At the PET-OMat-S (machine-learned potential) level, ordered K0.5Na0.5HS in Pm (-1.5% biaxial strain in the (001) plane, other dimensions held) shows an energy relative to the unstrained cell of 0.567 meV/atom and a mean in-plane stress, positive in tension of -0.316 GPa.
According to PET-MAD-S 1.6 (machine-learned potential), ordered TiW0.5Mo0.5C2 in C2/m (+2% biaxial strain in the (001) plane) has an energy relative to the unstrained cell of 12.78 meV/atom and a mean in-plane stress, positive in tension of 9.828 GPa.
At the SevenNet-l3i5 (machine-learned potential) level, MoCo2Al in Fm-3m (+3% uniaxial strain along [001]) shows an energy relative to the unstrained cell of -2.388 meV/atom and a uniaxial stress, positive in tension of -2.194 GPa.
According to PET-OMat-S (machine-learned potential), PdNiZn2 in Pmmm (+1.2% shear strain between [100] and [001]) has an energy relative to the unstrained cell of 0.381 meV/atom and a shear stress of 0.758 GPa.